Within DFT (r2SCAN), Pd2CoMn3 (P-3m1, No. 164) is found to have an E_f of -0.33 eV per atom. Within DFT (r2SCAN), the (100) surface of Sn2Hf6O (Fm-3m, No. 225) is found to have a specific surface energy of 1.44 J m-2. Within HSE06 with independent particles, Zn3Ca2Ba2As3F5 (P4/nmm, No. 129) (wavelength: 193) is found to have an α_HSE06(193 nm) of 135.37 per μm and a HSE06 high-frequency dielectric constant in the independent-particle approximation of 6.23. ZnYSi (P63/mmc, No. 194) was studied in DFT (r2SCAN), where its volume per atom equals 19.5 Å³ per atom.